First-principles data

Q: What does PBE+D3(BJ) give for P substituting for As in Al2SbAs in P-4m2 (1 in 8) (remark: doubtful: it includes the strain energy of another functional's geometry)?
A: The substitution energy is -0.18 eV.

Task: estimate the PET-OMat-S (machine-learned potential) result for a substitutional scandium impurity at the lutetium site (ScLu) in A-type lutetium oxide (under -1.5% of biaxial strain in the (0001) plane, 1 in 12).
Answer: substitution energy 0.46 eV

Q: What does PBE give for a substitutional carbon impurity at the nitrogen site (CN) in tetragonal Zr3N4 (zirconium(IV) nitride) in I4_1/amd (1 in 16)?
A: The substitution energy is 3.71 eV.

Task: estimate the PBE result for a substitutional iron impurity at the cobalt site (FeCo) (next to 6 Si and 2 Zr) in orthorhombic Ni2Co2Zr3Si5 in Pmm2 (1 in 4).
Answer: substitution energy 0.39 eV

Q: What does PET-OMAD-S (machine-learned potential) give for a substitutional potassium impurity at the barium site (KBa) in tetragonal PtBaSi3 in I4mm (1 in 5)?
A: The substitution energy is 1.83 eV.

Q: What does PBE give for a substitutional phosphorus impurity at the silicon site (PSi) (next to 4 Si) in rhombohedral SnSi3 in R3m (1 in 21)?
A: The substitution energy is 0.53 eV.

Task: estimate the r2SCAN result for In substituting for Al in Ti3Al in P63/mmc (1 in 6).
Answer: substitution energy 0.55 eV

Q: What does PBE+D3(BJ) give for Si substituting for P (next to 3 Al and 1 In) in In2AlP2As in P3m1 (1 in 8) (remark: doubtful: it includes the strain energy of another functional's geometry)?
A: The substitution energy is 1.83 eV.

Task: estimate the PBE+D3(BJ) result for Zn substituting for Al (site 5 of 6) in Al6PAs5 in Pm (1 in 12) (remark: doubtful: it includes the strain energy of another functional's geometry).
Answer: substitution energy 1.32 eV

Task: estimate the LAK result for a substitutional tantalum impurity at the zirconium site (Ta_Zr) in C15 V2Zr (1 in 8) (remark: doubtful: it includes the strain energy of another functional's geometry).
Answer: substitution energy -0.62 eV

Q: What does SevenNet-0 (machine-learned potential) give for a substitutional manganese atom (MnAg) in Ag (silver) (1 in 27)?
A: The substitution energy is 0.52 eV.

Task: estimate the PET-OMat-S (machine-learned potential) result for a substitutional lead impurity at the mercury site (PbHg) (site 2 of 2) in monoclinic Hg6Si2O7 in C2/m (1 in 12).
Answer: substitution energy -0.24 eV

Q: What does SevenNet-l3i5 (machine-learned potential) give for a substitutional copper impurity at the ruthenium site (CuRu) in tetragonal Al2Ru2LaB in P4/mmm (1 in 8)?
A: The substitution energy is 1.19 eV.

Task: estimate the vdW-DF result for a substitutional gallium impurity at the tin site (GaSn) in trigonal SnGeSe4 in P-3m1 (1 in 4) (remark: doubtful: it includes the strain energy of another functional's geometry).
Answer: substitution energy 0.40 eV

Q: What does MACE-MPA-0 (machine-learned potential) give for a substitutional germanium impurity at the silicon site (GeSi) in orthorhombic SiCO4 in C222_1 (1 in 4)?
A: The substitution energy is 3.58 eV.

Task: estimate the PBE result for a substitutional indium impurity at the silicon site (InSi) (site 1 of 2) in monoclinic PdPtSi2 in P2_1/m (under -3% of biaxial strain in the (010) plane (on the ordered crystal's own axes), 1 in 16) (remark: doubtful: it includes the strain energy of another functional's geometry).
Answer: substitution energy 0.73 eV

Q: What does PBEsol give for a substitutional indium impurity at the tin site (InSn) (site 3 of 4) in monoclinic Sn8Cu5Au3 in P2/m (1 in 16)?
A: The substitution energy is -0.01 eV.

Q: What does PBE give for a substitutional antimony impurity at the germanium site (SbGe) in orthorhombic GeSi7 in Pmm2 (1 in 4) (remark: doubtful: it includes the strain energy of another functional's geometry)?
A: The substitution energy is 0.92 eV.

Task: estimate the r2SCAN result for a substitutional cadmium impurity at the silver site (CdAg) (site 2 of 4) in monoclinic AgAlTe2 (silver aluminum telluride) in Pm (1 in 8) (remark: doubtful: it includes the strain energy of another functional's geometry).
Answer: substitution energy -0.59 eV

Task: estimate the PET-OMAD-S (machine-learned potential) result for a substitutional sulfur impurity at the carbon site (SC) in rhombohedral Si3C in R-3m (1 in 8) (remark: doubtful: the cell, or its vacuum, may be too small for this result).
Answer: substitution energy -0.24 eV

Q: What does PBEsol give for a substitutional lutetium impurity at the scandium site (LuSc) in tetragonal ScNaO2 in I4_1/amd (1 in 8)?
A: The substitution energy is 0.08 eV.

Task: estimate the PET-MAD-S 1.6 (machine-learned potential) result for a substitutional indium impurity at the aluminum site (InAl) (next to 8 Al and 4 Cu) in monoclinic CuAl2 in P2/m (1 in 24).
Answer: substitution energy 0.96 eV

Task: estimate the r2SCAN result for a substitutional germanium impurity at the silicon site (GeSi) in tetragonal SnMg2SiN4 in I-4 (1 in 4) (remark: doubtful: it includes the strain energy of another functional's geometry).
Answer: substitution energy 2.49 eV

Q: What does PBEsol give for a substitutional gallium impurity at the gold site (GaAu) in hexagonal AuMg3 in P6_3/mmc (1 in 8) (remark: doubtful: it includes the strain energy of another functional's geometry)?
A: The substitution energy is 0.99 eV.